Calculated properties

Within r2SCAN meta-GGA, Sb at the Σ9 symmetric tilt boundary with GB plane (114) and tilt axis [1-10] in bcc Mo (substituted for Mo where the boundary is most open, one solute atom per 0.84 nm² of grain boundary) (remark: this method missed its lab check) is found to have a ΔE_seg (bulk Mo substitutional reference, negative = exothermic segregation) of -1.09 eV.